Computed values

Calculations on Ag4Au3Zn4 in Imm2, no. 44 with DFT (r2SCAN) yield a nearest neighbours (Au–Zn) of 2.54 Å and a nearest neighbours (Ag–Zn) of 2.61 Å.

Calculations on ZrPdGa2 in P4/mmm with DFT (r2SCAN) yield a width of hyperbolic range of 0.00 eV and a mean interband ε2 from 800 to 2500 nm of 29.

With DFT (r2SCAN), we obtain for CeAuAl3 in I4mm, no. 107 a plasma frequency of 3.18 eV, a rms Fermi velocity of 5.38 ×10⁵ m/s, a resistivity times mean free path of 27.2 ×10⁻¹⁶ Ω m², a lowest plasma frequency of 3.16 eV, a highest plasma frequency of 3.23 eV and a resistivity times mean free path along best axis of 26.5 ×10⁻¹⁶ Ω m².

Calculations on RhBiSb in P2_1/c, no. 14 with DFT (r2SCAN) yield a colour CIELAB (L*) of 79, a colour CIELAB (a*) of 0.00, a colour CIELAB (b*) of -2 and a colour CIELAB (C*) of 2.

With r2SCAN+U, we obtain for Fe2CrO4 in P41 a shear modulus of 71.5 GPa, a Young's modulus of 191 GPa, a Poisson ratio of 0.34, a density of 5.11 g/cm³, a hydrostatic bulk modulus of 196 GPa and a universal anisotropy index of 0.09.

With DFT (r2SCAN), we obtain for Ni8RhPt2 in C2/m a mean Bader basin volume (Ni) of 10.4 Å³, a mean Bader basin volume (Rh) of 14.6 Å³ and a mean Bader basin volume (Pt) of 16.3 Å³.

Calculations on Fe3Al in I4/mmm, no. 139 with DFT (r2SCAN) yield a colour CIELAB (L*) of 79, a colour CIELAB (a*) of 0.00, a colour CIELAB (b*) of 3 and a colour CIELAB (C*) of 3.

With DFT (r2SCAN), we obtain for NbV5Mo4 in P4/mmm, no. 123 a width of hyperbolic range of 0.00 eV and a mean interband ε2 from 800 to 2500 nm of 39.